crystal, system, method, remark, reactive adsorption energy relative to the gas-phase molecule (negative = exothermic) [eV]
"tricarbonyl(1,3-cyclohexadiene)ruthenium adsorbed on bare β-Mo2N(001)", "coverage 0.69 per nm², reacted: split into RuC8H8O2 (on Mo and N) and CO (on Mo), 1 Ru-C bond opened", r²SCAN+rVV10, "this method missed its lab check; the surface is metastable, as it has a lower form; other products may be lower", -4.39
SiMe3(NMe2) adsorbed on bare β-Si3N4(0001), "coverage 0.67 per nm², reacted: split into SiC4H11N (on N and Si), H (on N) and CH3 (on Si), 1 Si-C and 1 C-H bonds opened", HSE06-D3//r²SCAN+rVV10, "not checked against measurements; the surface is metastable, as it has a lower form; other products may be lower", -5.80
"B2H6 adsorbed on hydroxylated hexagonal La2O3(0001), with 10.0 OH per nm²", "coverage 0.83 per nm², reacted: 1 of its B on 1 O, 1 of its H on 1 La, rearranged, and in the adsorbate 1 B-H bond opened, and in the surface 1 O-H bond opened and 1 O-H bond formed", r²SCAN+rVV10, "not checked against measurements; one of several forms of this termination; the surface is metastable, as it has a lower form; other products may be lower", -1.76
"SiMe3Cl adsorbed on fluorinated monoclinic HfO2(001), with 7.6 bridging F per nm²", "coverage 0.95 per nm², reacted: split into SiC3H9 (on O) and Cl (on Hf), 1 Si-Cl bond opened", HSE06-D3//r²SCAN+rVV10, "not checked against measurements; one of several forms of this termination; the surface is metastable, as it has a lower form; other products may be lower", -1.52
SiH3(NMe2) adsorbed on bare amorphous InGaZnO4, "coverage 0.86 per nm², reacted: split into SiC2H8N (on O and Zn) and H (on Ga), 1 Si-H bond opened", rev-vdW-DF2//r²SCAN+rVV10, "not checked against measurements; one small patch, and a learned potential made the glass; other products may be lower", -2.82
"Ta(NMe2)5 adsorbed on hydroxylated anatase TiO2(001), with 4.7 terminal OH per nm²", "coverage 0.78 per nm², reacted: TaC10H31N5 (with H from the surface, on O)", HSE06-D3//r²SCAN+rVV10, not checked against measurements; the real surface's reconstruction is left out; other products may be lower, -1.99
"atomic F adsorbed on chlorinated α-Al2O3(0001), with 5.1 terminal Cl and 5.1 bridging OH per nm²", "coverage 0.73 per nm², reacted: on 1 Al, Cl came loose from the slab, and in the surface 1 Al-Cl bond opened", r²SCAN+rVV10, not checked against measurements; other products may be lower, -2.43
"Hf(NEt2)4 adsorbed on hydroxylated monoclinic ZrO2(-111), with 4.5 bridging OH per nm²", "coverage 0.56 per nm², reacted: HfC16H41N4 (with H from the surface, on O)", RPBE-D3//r²SCAN+rVV10, not checked against measurements; other products may be lower, -2.18
"ZrCl4 adsorbed on dried amorphous SiO2, with strained, exposed Si and 1.4 free OH per nm²", "coverage 0.69 per nm², reacted: split into ZrCl3 (on O) and Cl (on Si), 1 Zr-Cl bond opened", HSE06-D3//r²SCAN+rVV10, "the same calculation in r2SCAN+rVV10 missed its lab check; one small patch, and a learned potential made the glass; the surface is metastable, as it has a lower form; other products may be lower", -3.22
ClF3 adsorbed on the clean Mo(110) surface, "coverage 0.89 per nm², reacted: split into Cl (on Mo) and 3 × F (on Mo), 3 Cl-F bonds opened", vdW-DF2, the same calculation in r2SCAN+rVV10 missed its lab check, -13.00
"N2O adsorbed on Si(110), with one H on each top Si atom", "coverage 0.80 per nm², reacted: split into N2 (unbound) and O (on Si), 1 N-O bond opened", ωB97M-V//r²SCAN+rVV10, not checked against measurements; other products may be lower, -4.66
"Si2H6 adsorbed on Ru(0001), with a quarter layer of O in hcp hollows (2×2)", "coverage 0.99 per nm², reacted: split into 2 × SiH2 (on O and Ru) and 2 × H (on Ru), 2 Si-H and 1 Si-Si bonds opened", r²SCAN+rVV10, not checked against measurements, -5.71
HCl adsorbed on bare TiN(100), "coverage 0.86 per nm², reacted: split into Cl (on Ti) and H (on Ti), 1 Cl-H bond opened", r²SCAN+rVV10 in VASP, this method missed its lab check, -1.74
PCl3 adsorbed on the clean Cu(111) surface, "coverage 1.14 per nm², reacted: split into P (on Cu) and 3 × Cl (on Cu), 3 P-Cl bonds opened", r²SCAN+rVV10, this method missed its lab check; other products may be lower, -4.28
"SiH3(NMe2) adsorbed on Ge(100)-(2×1), with one Cl on each dimer atom", "coverage 0.78 per nm², reacted: split into SiC2H8NCl (with Cl from the surface, unbound) and H (on Ge), 1 Si-H bond opened", rev-vdW-DF2//r²SCAN+rVV10, not checked against measurements; other products may be lower, -0.80
HfCp2Me2 adsorbed on bare monoclinic WO3(001), "coverage 0.92 per nm², reacted: split into HfC11H13 (on O) and CH3 (on O), 1 Hf-C bond opened", rev-vdW-DF2//r²SCAN+rVV10, "not checked against measurements; electrons probably enter the slab's conduction band, so it's sensitive to the cell and method; other products may be lower", -2.66
HF adsorbed on bare rutile GeO2(110), "coverage 0.93 per nm², reacted: split into F (on Ge) and H (on O), 1 F-H bond opened", ωB97M-V//r²SCAN+rVV10, not checked against measurements; depends on the slab's thickness, -1.92
"AlMe3 adsorbed on GaAs(100)-(2×2), ending in As-S pairs", "coverage 0.78 per nm², reacted: split into AlC2H6 (on As and S) and CH3 (on As), 1 Al-C bond opened", ωB97M-V//r²SCAN+rVV10, "not checked against measurements; counts from the monomer, though the vapour can be largely dimers; other products may be lower", -1.69
TiBr4/(2×2)-O/Ir(111) with a quarter monolayer of fcc-site O, "coverage 0.98 per nm², reacted: split into TiBr3 (on Ir and O) and Br (on Ir), 1 Br-Ti bond opened", r²SCAN+rVV10, not checked against measurements; other products may be lower, -3.56
SiH3(NiPr2)/AlN(10-10) adsorption system with a bare substrate, "coverage 1.08 per nm², reacted: split into SiC6H16N (on Al and N) and H (on Al), 1 Si-H bond opened", r²SCAN+rVV10, not checked against measurements; other products may be lower, -3.68
acetic acid vapor adsorbed on unpassivated Ti(0001), "coverage 0.84 per nm², reacted: split into C2H3O (on Ti) and OH (on Ti), 1 C-O bond opened", vdW-DF2, the same calculation in r2SCAN+rVV10 missed its lab check; other products may be lower, -5.66
WF6 adsorbed on the fluorinated wurtzite ZnO(10-10) surface with a surface F density of 11.9 nm⁻², "coverage 0.75 per nm², reacted: split into WF5 (on O and Zn) and F (on Zn), 1 W-F bond opened", r²SCAN+rVV10, "not checked against measurements; the surface is metastable, as it has a lower form; other products may be lower", -1.20
MeOH adsorbed on bare bixbyite Y2O3(111), "coverage 0.52 per nm², reacted: split into CH3O (on Y) and H (on O), 1 O-H bond opened", RPBE-D3//r²SCAN+rVV10, other products may be lower, -2.06
F2/InP(110) adsorption system with a bare substrate, "coverage 0.68 per nm², reacted: split into F (on P) and F (on In), 1 F-F bond opened", rev-vdW-DF2//r²SCAN+rVV10, the same calculation in r2SCAN+rVV10 missed its lab check, -5.98